Task: estimate the GGA-PBEsol result for Au2BaSnSr (C2).
Answer: DOS within ~0.4 eV of E_F 0.402 states/eV per atom and mixing enthalpy with respect to Immm Ba2Au2Sn and Immm Sr2Au2Sn 9.152 meV per atom